AlGaIn4AsP5 (Cm, No. 8) was studied in GGA-PBEsol (remark: doubtful: it includes the strain energy of another functional's geometry), where its ΔE_mix vs. Cm In4GaAlAs6 and Cm In4GaAlP6 equals 6.714 meV per atom.